formula; symmetry; theory; remark; result
NaInO2 (sodium indate); #122; r2SCAN+D3(BJ); doubtful: it relaxed to a cell whose proportions differ from the given one's by over 8%; "minimum optical phonon frequency ω_min at the Γ point (imaginary modes negative) 154.1 cm⁻¹; mean clamped-ion dielectric constant 3.514; orientationally averaged refractive index in the long-wavelength limit 1.875"
Rb2GeSeTe; #11; SevenNet-0 (machine-learned potential); doubtful: it relaxed to a cell whose proportions differ from the given one's by over 8%; formation enthalpy -0.8 eV atom⁻¹